Calculated properties

compound; system; theory; remark; energy relative to the preferred form with site symmetry 2 [eV]; interatomic distance from Hf averaged over its first nearest neighbors (1NN) [Å]; min. NN distance of Hf [Å]; longest bond length around Hf [Å]; distance of Hf from the ideal lattice position [Å]
Zn₂SnO₄ (P₄₁₂₂) with Hf at 1.5×10²¹ cm⁻³ on 6.25% of Zn sites; periodic array of neutral dopants, site beside 6 O, at the undoped r2SCAN lattice, lowest competing form, site symmetry 1; r2SCAN; not checked against measurements; 0.13; 2.109; 1.965; 2.293; 0.15